Crystal	Symmetry	Case	Theory	Result
InGaAl2O6	R-3	-0.5% uniaxial strain along [0001]	r²SCAN	lowest optical phonon at the zone centre (negative if imaginary) 125.1 cm⁻¹; mean lattice thermal conductivity at 300 K 9.372 W/(m K); lattice thermal conductivity across the c axis at 300 K 10.29 W/(m K); lattice thermal conductivity along the c axis at 300 K 7.536 W/(m K); mean lattice thermal conductivity at 300 K with a single isotope of each element 9.389 W/(m K)
germanium disulfide	Ibam	-	r2SCAN+D3(BJ)	lowest optical phonon at the zone centre (negative if imaginary) 77.66 cm⁻¹; mean lattice thermal conductivity at 300 K 7.320 W/(m K); mean lattice thermal conductivity at 300 K with a single isotope of each element 7.611 W/(m K)
Ti3AuN	Pm-3m	+3% biaxial strain in the (001) plane	PET-OMat-S (machine-learned potential)	lowest optical phonon at the zone centre (negative if imaginary) 110.8 cm⁻¹
MgCuTeF	P4/nmm	-	PET-MAD-S 1.6 (machine-learned potential)	lowest optical phonon at the zone centre (negative if imaginary) 42.41 cm⁻¹